First-principles data

Compound & Symmetry & Functional & Calculated lowest direct bandgap [eV] & Z factor at the valence band edge & Quasi-particle pole strength at the conduction band bottom & Calculated SOC-corrected band gap [eV] & Calculated minimum vertical band gap in the presence of SOC [eV] \\
\hline
ordered Ba$_{1.5}$Ca$_{0.5}$TiO$_{4}$ & P$\bar{3}$m1 & GW (G0W0 from r²SCAN) & 6.60 & 0.76 & 0.84 & 6.57 & 6.58 \\